DFT results

- hexagonal N$_{2}$PSTi$_{4}$ in P-6m2: optB88-vdW volume per atom 12.2 Å³/atom
- In3GaSe4 in R3m: HSE06+D3(BJ) volume per atom 26.9 Å³/atom
- ScRh2In in Fm-3m: DFT-HSE06 volume per atom 16.2 Å³/atom
- MgPb2Sn2Te5 in Imm2: MACE-MPA-0 (machine-learned potential) volume per atom 32.7 Å³/atom
- rhombohedral Ba-Zn-Ni-Ga compound BaZnNiGa in R3m: DFT (LDA) volume per atom 21.5 Å³/atom
- hexagonal Ni-Ag-Sn compound NiAg$_{2}$Sn$_{2}$ in P-6m2: PET-OMat-S (machine-learned potential) volume per atom 19.6 Å³/atom
- SnGe in P-3m1: DFT-PBEsol volume per atom 28.6 Å³/atom
- cubic Mn-Ru-Ni-Al compound MnRuNiAl in F-43m, +1.5% uniaxial strain parallel to [001]: DFT-HSE06 volume per atom 13.0 Å³/atom
- cubic Ti-Rh compound Ti$_{3}$Rh in Pm-3n: DFT-PBEsol volume per atom 15.2 Å³/atom
- tetragonal Ta-Au-In compound Ta$_{4}$AuIn$_{3}$ in P4/mmm: DFT-r2SCAN volume per atom 18.8 Å³/atom
- trigonal La-In-Ga compound La$_{3}$In$_{2}$Ga in P-3m1: DFT-PBEsol volume per atom 28.2 Å³/atom
- hexagonal scandium hafnium oxide (Sc$_{2}$HfO) in P6$_{3}$/mmc: DFT-PBEsol volume per atom 16.6 Å³/atom
- hexagonal magnesium platinum zinc germanide (Mg$_{3}$PtZn$_{3}$Ge$_{2}$) in P-62m: optB88-vdW volume per atom 17.5 Å³/atom
- tetragonal zinc titanium nitride (ZnTiN$_{2}$) in I-42d: WC volume per atom 11.9 Å³/atom
- tetragonal GeTe$_{4}$Zn$_{2}$ in I-42m, +1.5% uniaxial strain parallel to [100]: DFT-PBEsol volume per atom 29.9 Å³/atom
- tetragonal cobalt hafnium silicide (Co$_{2}$HfSi$_{2}$) in I4/mmm, +1% biaxial strain parallel to (110): PET-OMat-S (machine-learned potential) volume per atom 13.5 Å³/atom